Computed values

| compound | space group | case | functional | remark | result |
|---|---|---|---|---|---|
| Zr4AsSe2S3 | C2/m, No. 12 | - | TM | doubtful: it includes the strain energy of another functional's geometry | formation energy from the elements -1.50 eV/atom |
| TiCl2 | Fmm2 | sheet, 2 layers | HSE06+D3 | - | cleavage energy 0.25 J/m² |
| Mg2YAu | Cmcm, No. 63 | - | r2SCAN+SOC | doubtful: it includes the strain energy of another functional's geometry | formation energy from the elements -0.58 eV/atom |
| Al2S2Se | C2/m, No. 12 | freestanding sheet, 1 monolayer | MGGAC | doubtful | VBM depth below vacuum 6.53 eV |